Simulation summary

compound & symmetry & method & bulk modulus [GPa] & observed \\
\hline
Li$_2$SnGeN$_2$O$_2$ & Pc, monoclinic & MACE-MPA-0 (machine-learned potential) & 72 & - \\
Ag5CuSn2 & P21/m & MACE-MPA-0 (machine-learned potential) & 68 & - \\
HgMg$_3$Zn$_2$S$_4$Se$_2$ & Cm, monoclinic & PET-OMAD-S (machine-learned potential) & 58 & - \\
Y$_2$ScGaAlN$_5$ & Cm, monoclinic & PET-MAD-S 1.6 (machine-learned potential) & 172 & - \\
CdHgZn$_6$Se$_8$ & Cm, monoclinic & SevenNet-0 (machine-learned potential) & 52 & - \\
Sc$_3$B$_5$As$_4$P$_4$ & Pm, monoclinic & PET-OMat-S (machine-learned potential) & 27 & - \\
Cu & Fm$\bar{3}$m, cubic & PET-OMat-S (machine-learned potential) & 145 & bulk modulus = 137 GPa (300 K) \\
YTh & P4/mmm & PET-MAD-S 1.6 (machine-learned potential) & 33 & - \\
corundum-type In$_2$O$_3$ & - & PBEsol+D3(BJ) & 160 & bulk modulus = 215.1 GPa (hexagonal) \\
Zr$_2$TaNbN$_4$ & Pmm2, orthorhombic & PET-OMAD-S (machine-learned potential) & 267 & - \\
InGa3N2As2 & Pm & SevenNet-l3i5 (machine-learned potential) & 71 & - \\
SnGe$_2$Se$_2$Te & P3m1, trigonal & DFT (PBE) & 33 & - \\